formula & system & functional & remark & pre-modification mean ICOHP of the Ge-Ge back bonds that survive, at surface Ge that becomes bonded to 2 added O [eV] & bond-averaged ICOHP for intact back bonds from surface Ge with 2 added O to neighboring Ge, after modification [eV] \\
\hline
Ge(100)-(2×1), with one Cl on each dimer atom, after adsorbing 12.5 O per nm² & 1.28 nm² cell & r2SCAN+rVV10 & a rebuilt layer, which a real surface needn't reach; from a provisional projection & -5.11 & -5.40 \\